Calculated properties

formula  symmetry  system  functional  height above the unrelaxed step edge [Å]  offset from the unrelaxed step edge towards the lower terrace [Å]  shortest Al-Cu distance [Å]
cubic Cu (copper)  Fm-3m  foreign Al atom on the (111) crystal face, Al substituting for a surface-layer Cu atom at the foot of the close-packed B-type step (triangular microfacet) on unreconstructed vicinal (332), terrace width 11.7 Å, one Al per 7.6 Å of step  DFT (PBEsol)  -2.02  0.83  2.49